{"compound": "amorphous SiO2/largely crystalline HfO2 with an oxide layer of 50% La and 50% Pa", "method": "DFT (r2SCAN)", "remark": "a learned potential made the glass", "ΔVt [V]": -0.387, "Δt (thickness added to the stack) [Å]": 3.163, "(E − E_crystalline oxide) per cation [eV]": -0.209}
{"compound": "amorphous SiO2/largely crystalline HfO2 with an oxide layer of 50% Hg and 50% Mo", "method": "DFT (r2SCAN)", "remark": "a learned potential made the glass", "ΔVt [V]": -0.669, "Δt (thickness added to the stack) [Å]": 3.574, "(E − E_crystalline oxide) per cation [eV]": -0.182}
{"compound": "amorphous SiO2/predominantly crystalline HfO2 with an oxide layer of 75% strontium and 25% tin", "method": "DFT (r2SCAN)", "remark": "a learned potential made the glass", "ΔVt [V]": -0.890, "Δt (thickness added to the stack) [Å]": 2.574, "(E − E_crystalline oxide) per cation [eV]": -0.714}
{"compound": "amorphous SiO2/largely crystalline HfO2 with an oxide layer of 50% Lu and 50% Pa", "method": "DFT (r2SCAN)", "remark": "a learned potential made the glass", "ΔVt [V]": 0.011, "Δt (thickness added to the stack) [Å]": 2.860, "(E − E_crystalline oxide) per cation [eV]": 0.152}
{"compound": "amorphous SiO2/predominantly crystalline HfO2 with an oxide layer of 75% titanium and 25% bismuth", "method": "DFT (r2SCAN)", "remark": "a learned potential made the glass", "ΔVt [V]": -0.280, "Δt (thickness added to the stack) [Å]": 2.598, "(E − E_crystalline oxide) per cation [eV]": -0.048}
{"compound": "amorphous SiO2/predominantly crystalline HfO2 with an oxide layer of 75% phosphorus and 25% strontium", "method": "DFT (r2SCAN)", "remark": "a learned potential made the glass", "ΔVt [V]": -0.526, "Δt (thickness added to the stack) [Å]": 3.506, "(E − E_crystalline oxide) per cation [eV]": -1.205}
{"compound": "amorphous SiO2/predominantly crystalline HfO2 with an oxide layer of 75% lutetium and 25% zirconium", "method": "DFT (r2SCAN)", "remark": "a learned potential made the glass", "ΔVt [V]": -0.255, "Δt (thickness added to the stack) [Å]": 2.543, "(E − E_crystalline oxide) per cation [eV]": 0.210}
{"compound": "amorphous SiO2/largely crystalline HfO2 with an oxide layer of 75% Al and 25% Lu", "method": "DFT (r2SCAN)", "remark": "a learned potential made the glass", "ΔVt [V]": -0.041, "Δt (thickness added to the stack) [Å]": 2.080, "(E − E_crystalline oxide) per cation [eV]": 0.330}
{"compound": "amorphous SiO2/predominantly crystalline HfO2 with an oxide layer of 75% gadolinium and 25% germanium", "method": "DFT (r2SCAN)", "remark": "a learned potential made the glass", "ΔVt [V]": -0.382, "Δt (thickness added to the stack) [Å]": 2.639, "(E − E_crystalline oxide) per cation [eV]": -0.083}
{"compound": "amorphous SiO2/largely crystalline HfO2 with an oxide layer of U", "method": "DFT (r2SCAN)", "remark": "a learned potential made the glass", "ΔVt [V]": -0.264, "Δt (thickness added to the stack) [Å]": 4.166, "(E − E_crystalline oxide) per cation [eV]": 0.264}
{"compound": "amorphous-SiO2/mostly crystalline HfO2 interface with an oxide layer of P and Yb in a 50:50 ratio at a dose of 3.6×10¹⁴ cations per cm²", "method": "DFT (r2SCAN)", "remark": "a learned potential made the glass; this method failed its lab check", "ΔVt [V]": -0.205, "Δt (thickness added to the stack) [Å]": 1.638, "(E − E_crystalline oxide) per cation [eV]": -0.301}
{"compound": "amorphous SiO2/largely crystalline HfO2 with an oxide layer of 75% Ge and 25% Pm", "method": "DFT (r2SCAN)", "remark": "a learned potential made the glass", "ΔVt [V]": -0.128, "Δt (thickness added to the stack) [Å]": 2.697, "(E − E_crystalline oxide) per cation [eV]": 0.074}
{"compound": "amorphous-SiO2/mostly crystalline HfO2 interface with an oxide layer of Dy and La in a 50:50 ratio at a dose of 3.6×10¹⁴ cations per cm²", "method": "DFT (r2SCAN)", "remark": "a learned potential made the glass; this method failed its lab check", "ΔVt [V]": -0.312, "Δt (thickness added to the stack) [Å]": 1.433, "(E − E_crystalline oxide) per cation [eV]": -0.435}
{"compound": "amorphous SiO2/predominantly crystalline HfO2 with an oxide layer of 50% barium and 50% indium", "method": "DFT (r2SCAN)", "remark": "a learned potential made the glass", "ΔVt [V]": -0.942, "Δt (thickness added to the stack) [Å]": 2.740, "(E − E_crystalline oxide) per cation [eV]": -0.677}
{"compound": "amorphous SiO2/largely crystalline HfO2 with an oxide layer of 75% Al and 25% Gd", "method": "DFT (r2SCAN)", "remark": "a learned potential made the glass", "ΔVt [V]": -0.094, "Δt (thickness added to the stack) [Å]": 2.141, "(E − E_crystalline oxide) per cation [eV]": 0.272}
{"compound": "amorphous SiO2/predominantly crystalline HfO2 with an oxide layer of 75% lutetium and 25% strontium", "method": "DFT (r2SCAN)", "remark": "a learned potential made the glass", "ΔVt [V]": -0.418, "Δt (thickness added to the stack) [Å]": 2.463, "(E − E_crystalline oxide) per cation [eV]": -0.158}
{"compound": "amorphous SiO2/predominantly crystalline HfO2 with an oxide layer of 75% lutetium and 25% beryllium", "method": "DFT (r2SCAN)", "remark": "a learned potential made the glass", "ΔVt [V]": -0.246, "Δt (thickness added to the stack) [Å]": 2.124, "(E − E_crystalline oxide) per cation [eV]": 0.248}
{"compound": "amorphous SiO2/largely crystalline HfO2 with an oxide layer of 50% Ac and 50% Ge", "method": "DFT (r2SCAN)", "remark": "a learned potential made the glass", "ΔVt [V]": -0.442, "Δt (thickness added to the stack) [Å]": 3.012, "(E − E_crystalline oxide) per cation [eV]": -0.364}
{"compound": "amorphous SiO2/predominantly crystalline HfO2 with an oxide layer of 50% barium and 50% bismuth", "method": "DFT (r2SCAN)", "remark": "a learned potential made the glass", "ΔVt [V]": -1.156, "Δt (thickness added to the stack) [Å]": 3.132, "(E − E_crystalline oxide) per cation [eV]": -0.973}
{"compound": "amorphous SiO2/predominantly crystalline HfO2 with an oxide layer of 50% dysprosium and 50% vanadium", "method": "DFT (r2SCAN)", "remark": "a learned potential made the glass", "ΔVt [V]": -0.297, "Δt (thickness added to the stack) [Å]": 3.081, "(E − E_crystalline oxide) per cation [eV]": -0.229}
{"compound": "amorphous SiO2/predominantly crystalline HfO2 with an oxide layer of 50% molybdenum and 50% thulium", "method": "DFT (r2SCAN)", "remark": "a learned potential made the glass", "ΔVt [V]": -0.023, "Δt (thickness added to the stack) [Å]": 3.488, "(E − E_crystalline oxide) per cation [eV]": -0.068}
{"compound": "amorphous SiO2/largely crystalline HfO2 with an oxide layer of Dy, at 3.6×10¹⁴ cations/cm²", "method": "DFT (r2SCAN)", "remark": "a learned potential made the glass; this method failed its lab check", "ΔVt [V]": -0.096, "Δt (thickness added to the stack) [Å]": 1.314, "(E − E_crystalline oxide) per cation [eV]": -0.164}
{"compound": "a-SiO2/largely crystalline HfO2 stack with a dipole layer of TaO_x", "method": "DFT (r2SCAN)", "remark": "a learned potential made the glass", "ΔVt [V]": -0.119, "Δt (thickness added to the stack) [Å]": 3.309, "(E − E_crystalline oxide) per cation [eV]": 0.171}
{"compound": "amorphous SiO2/predominantly crystalline HfO2 with an oxide layer of 50% boron and 50% yttrium", "method": "DFT (r2SCAN)", "remark": "a learned potential made the glass", "ΔVt [V]": -0.194, "Δt (thickness added to the stack) [Å]": 2.341, "(E − E_crystalline oxide) per cation [eV]": -0.055}
{"compound": "amorphous-SiO2/mostly crystalline HfO2 interface with an oxide layer of Dy and Gd in a 50:50 ratio at a dose of 3.6×10¹⁴ cations per cm²", "method": "DFT (r2SCAN)", "remark": "a learned potential made the glass; this method failed its lab check", "ΔVt [V]": -0.305, "Δt (thickness added to the stack) [Å]": 1.305, "(E − E_crystalline oxide) per cation [eV]": -0.076}
{"compound": "amorphous SiO2/predominantly crystalline HfO2 with an oxide layer of 75% holmium and 25% niobium", "method": "DFT (r2SCAN)", "remark": "a learned potential made the glass", "ΔVt [V]": -0.393, "Δt (thickness added to the stack) [Å]": 2.717, "(E − E_crystalline oxide) per cation [eV]": -0.050}
{"compound": "amorphous SiO2/largely crystalline HfO2 with an oxide layer of 75% Nb and 25% Mo", "method": "DFT (r2SCAN)", "remark": "a learned potential made the glass", "ΔVt [V]": -0.178, "Δt (thickness added to the stack) [Å]": 3.650, "(E − E_crystalline oxide) per cation [eV]": -0.023}
{"compound": "amorphous SiO2/predominantly crystalline HfO2 with an oxide layer of 50% scandium and 50% zirconium", "method": "DFT (r2SCAN)", "remark": "a learned potential made the glass", "ΔVt [V]": -0.010, "Δt (thickness added to the stack) [Å]": 2.404, "(E − E_crystalline oxide) per cation [eV]": 0.339}
{"compound": "amorphous SiO2/predominantly crystalline HfO2 with an oxide layer of 75% tin and 25% magnesium", "method": "DFT (r2SCAN)", "remark": "a learned potential made the glass", "ΔVt [V]": -0.098, "Δt (thickness added to the stack) [Å]": 2.433, "(E − E_crystalline oxide) per cation [eV]": 0.625}
{"compound": "amorphous SiO2/predominantly crystalline HfO2 with an oxide layer of 50% germanium and 50% indium", "method": "DFT (r2SCAN)", "remark": "a learned potential made the glass", "ΔVt [V]": -0.031, "Δt (thickness added to the stack) [Å]": 2.545, "(E − E_crystalline oxide) per cation [eV]": 0.391}
{"compound": "amorphous SiO2/predominantly crystalline HfO2 with an oxide layer of 75% terbium and 25% phosphorus", "method": "DFT (r2SCAN)", "remark": "a learned potential made the glass", "ΔVt [V]": -0.314, "Δt (thickness added to the stack) [Å]": 2.871, "(E − E_crystalline oxide) per cation [eV]": -0.398}
{"compound": "a-SiO2/largely crystalline HfO2 stack with a dipole layer of TmO_x", "method": "DFT (r2SCAN)", "remark": "a learned potential made the glass", "ΔVt [V]": -0.266, "Δt (thickness added to the stack) [Å]": 2.540, "(E − E_crystalline oxide) per cation [eV]": 0.171}